compound  space group  system  functional  remark  result
Ba6NiCu  P-31c  -  SG4  -  DOS within ~0.4 eV of EF 0.974 states/eV per atom
Hf2CN  R3m, No. 160  neutral hafnium vacancy (next to 1 C and 3 N), 28-site supercell  DFT (PBEsol)  doubtful: the cell isn't fully relaxed  DOS within ~0.4 eV of EF 0.237 states/eV per atom
gamma-Nb4N3  I4/mmm, No. 139  cadmium atom occupying a niobium lattice site (5-fold site), substitution level 1/20  DFT (PBEsol)  -  DOS within ~0.4 eV of EF 0.404 states/eV per atom
Sn3TaS8  P2/m, No. 10  neutral copper interstitial, 24-site supercell  HSE06+D3(BJ)  -  DOS within ~0.4 eV of EF 0.165 states/eV per atom
Ba4MgAg2  P63/mmc  Au substituting for Ag, 1 in 12  r2SCAN meta-GGA  -  DOS within ~0.4 eV of EF 0.908 states/eV per atom
ordered Zr0.5Ti1.5Mn  P4/mmm, No. 123  iron atom occupying a manganese lattice site, substitution level 1/8  vdW-DF-cx  -  DOS within ~0.4 eV of EF 1.128 states/eV per atom
Mo3Ta13  Amm2, No. 38  neutral tantalum vacancy (site 5 of 7), 32-site supercell  r2SCAN+SOC  -  DOS within ~0.4 eV of EF 1.068 states/eV per atom
InV4Nb  F-43m, No. 216  neutral indium vacancy, 24-site supercell  DFT (PBEsol)  doubtful: the average over energy may be far from the value at the Fermi level itself, and can even change the other way  DOS within ~0.4 eV of EF 1.314 states/eV per atom
Ga4Pt2RhBa  R-3m, No. 166  palladium atom occupying a rhodium lattice site, substitution level 1/4  r2SCAN+SOC  -  DOS within ~0.4 eV of EF 0.372 states/eV per atom
Pt2CuAl  P4/mmm  Rh substituting for Pt, 1 in 16  r2SCAN meta-GGA  -  DOS within ~0.4 eV of EF 0.240 states/eV per atom
Ni2In3  P-3m1  Ta substituting for In (6-fold site), 1 in 18  HSE06 hybrid DFT  -  DOS within ~0.4 eV of EF 0.294 states/eV per atom
CuI3  P-1, No. 2  neutral iodine vacancy (site 1 of 3), 32-site supercell  r2SCAN meta-GGA  -  DOS within ~0.4 eV of EF 0.563 states/eV per atom
infinite-layer CuCaO2  -  sulfur atom occupying an oxygen lattice site, substitution level 1/16  DFT (PBEsol)  -  DOS within ~0.4 eV of EF 0.221 states/eV per atom
Ti6TaIn5  Cmmm  -  r2SCAN+SOC  -  DOS within ~0.4 eV of EF 0.867 states/eV per atom
PbCo2Mn  Fm-3m, No. 225  -  r2SCAN+rVV10  -  DOS within ~0.4 eV of EF 0.646 states/eV per atom; spin polarization near the Fermi level -19.10 %; highest spin moment of any atom 3.541 μB
Ti5C2N3  Immm  -  DFT-LDA  -  DOS within ~0.4 eV of EF 0.344 states/eV per atom
Mn3CrMg2S8  R-3m, No. 166  -  r2SCAN meta-GGA  -  DOS within ~0.4 eV of EF 0.344 states/eV per atom; spin polarization near the Fermi level 99.98 %; highest spin moment of any atom 3.963 μB
Pt5IrLa8  I-4, No. 82  hafnium atom occupying a lanthanum lattice site (next to 3 Pt), 12.5% Hf doping  HSE06 hybrid DFT  -  DOS within ~0.4 eV of EF 0.587 states/eV per atom
MoRu5  P-6m2  W substituting for Mo, 25% W  DFT-LDA  -  DOS within ~0.4 eV of EF 0.908 states/eV per atom
Al2B4SbAs5  Cm, No. 8  -  BEEF-vdW  -  DOS within ~0.4 eV of EF 0.161 states/eV per atom
Cu11CaSi  P-1, No. 2  -  DFT-LDA  -  DOS within ~0.4 eV of EF 0.314 states/eV per atom
InPt7  Fm-3m, No. 225  lead atom occupying an indium lattice site, substitution level 1/4  DFT (PBEsol)  -  DOS within ~0.4 eV of EF 1.016 states/eV per atom
fcc Al  -  -  DFT (PBEsol)  doubtful: the k-mesh, or the interpolation on it, may be too coarse  DOS within ~0.4 eV of EF 0.419 states/eV per atom
Mo3NbSe6Te2  P3m1, No. 156  neutral selenium vacancy (site 3 of 6), 36-site supercell  HSE03  -  DOS within ~0.4 eV of EF 0.268 states/eV per atom
IrMoZrHf  F-43m, No. 216  neutral hafnium on the iridium site, 32-site supercell  r2SCAN+SOC  -  DOS within ~0.4 eV of EF 0.621 states/eV per atom
Rb3IrO4  I4/mmm  -  DFT (PBEsol)  -  DOS within ~0.4 eV of EF 0.402 states/eV per atom; spin polarization near the Fermi level 88.17 %; highest spin moment of any atom 0.747 μB
Ni2Pd4Ge2Si  Amm2, No. 38  -  DFT (PBEsol)  -  DOS within ~0.4 eV of EF 0.279 states/eV per atom
InAu3Pd2  Fddd, No. 70  -  HSE06 hybrid DFT  -  DOS within ~0.4 eV of EF 0.253 states/eV per atom
TaNb2N3  P-3m1  neutral Ta vacancy, 48-atom cell  MS1  -  DOS within ~0.4 eV of EF 0.223 states/eV per atom
NbTaSi3C5  P3m1, No. 156  antimony atom occupying a tantalum lattice site, substitution level 1/4  r2SCAN+SOC  -  DOS within ~0.4 eV of EF 0.279 states/eV per atom
Zr2PtNiGe4  Pm  -  HSE06 hybrid DFT  -  DOS within ~0.4 eV of EF 0.331 states/eV per atom
BiAu3Pd12  P4/mmm, No. 123  neutral gold vacancy (site 2 of 2), 32-site supercell  r2SCAN+SOC  -  DOS within ~0.4 eV of EF 1.051 states/eV per atom